## cubic SrTiO3 (Pm-3m), +1.6% biaxial strain in the (001) plane
GW (G₀W₀@PBE) results
calculated smallest valence-to-conduction band gap at the same k-point: 3.633 eV
measured: unstrained SrTiO3 (cubic perovskite, Pm-3m): smallest direct gap 3.75 eV (Γ-Γ)

## orthorhombic Ga (Cmce, orthorhombic)
PBE results
D(E) averaged from about 0.2 eV below to about 0.2 eV above EF: 0.217 states/eV per atom
average Fermi velocity: 7.881 10⁵ m/s